orthorhombic Ba2Ag2S3O (No. 69) by PBEsol (remark: doubtful: the cell and its end members may not have kept one structure) => enthalpy of mixing ΔH_mix from the P4/mmm end members BaAgO2 and BaAgS2 83.85 meV/atom